Computed values

## regular As-As bond with added H near the interface of Al<sub>2</sub>O<sub>3</sub> on As-terminated GaAs(001), distance from interface 1 1.0 Å, within GaAs, upper (001) face ending in As and adjoining Al<sub>2</sub>O<sub>3</sub>
r2SCAN results
remark: one site in one model; not checked against measurements
E<sub>b</sub> (positive = bound) vs. H_i at 7.3 Å depth in GaAs, E<sub>F</sub> = (E<sub>V</sub> + E<sub>C</sub>)/2 of GaAs: 1.14 eV
ΔE<sub>b</sub> (positive if bound) with respect to H_i 7.3 Å deep in the GaAs, E<sub>F</sub> = E<sub>CBM</sub>(GaAs): 1.52 eV